DFT results

Nb4InGeC2 (P-6m2) was studied in r2SCAN, where its reflectance dip wavelength equals 630 nm and its reflectance at the dip equals 47 %.
Cs2PdAt6 (Fm-3m) was studied in r2SCAN+rVV10, where its reflectance dip wavelength equals 560 nm and its reflectance at the dip equals 5 %.
Within r2SCAN, MgIrSn (P4/nmm) is found to have a reflectance dip wavelength of 390 nm and a reflectance at the dip of 35 %.
Ca2PdAu3Al4 (P-4m2) was studied in r2SCAN, where its reflectance dip wavelength equals 550 nm and its reflectance at the dip equals 61 %.
Within r2SCAN, MgNiP (Pnma) is found to have a reflectance dip wavelength of 660 nm and a reflectance at the dip of 29 %.
Within r2SCAN, LaAgIn3 (I4mm) is found to have a reflectance dip wavelength of 500 nm and a reflectance at the dip of 57 %.
Ra2AmIrO6 (Fm-3m) was studied in r2SCAN, where its reflectance dip wavelength equals 660 nm and its reflectance at the dip equals 0.0 %.
AgBiSn2Te4 (P2/m) was studied in r2SCAN+rVV10, where its reflectance dip wavelength equals 540 nm and its reflectance at the dip equals 60 %.
Ba5Mg4Ag4 (I4/m) was studied in r2SCAN, where its reflectance dip wavelength equals 420 nm and its reflectance at the dip equals 54 %.
Within r2SCAN, Sr2LaMg9 (R-3m) is found to have a reflectance dip wavelength of 540 nm and a reflectance at the dip of 57 %.
stannite-type Cu2HgSnSe4 was studied in r2SCAN, where its reflectance dip wavelength equals 440 nm and its reflectance at the dip equals 25 %.
Within r2SCAN+rVV10, Ba6PdPt2 (P-31m) is found to have a reflectance dip wavelength of 430 nm and a reflectance at the dip of 18 %.
Within r2SCAN, Y3PN5 (I4/mcm) is found to have a reflectance dip wavelength of 710 nm and a reflectance at the dip of 8 %.
LaAu4GaAl8 (I4/mmm) was studied in r2SCAN, where its reflectance dip wavelength equals 610 nm and its reflectance at the dip equals 41 %.
K2LiCdF6 (Fm-3m) was studied in r2SCAN, where its reflectance dip wavelength equals 650 nm and its reflectance at the dip equals 1 %.
Within r2SCAN, CaLa2YIr (P4/mmm) is found to have a reflectance dip wavelength of 410 nm and a reflectance at the dip of 41 %.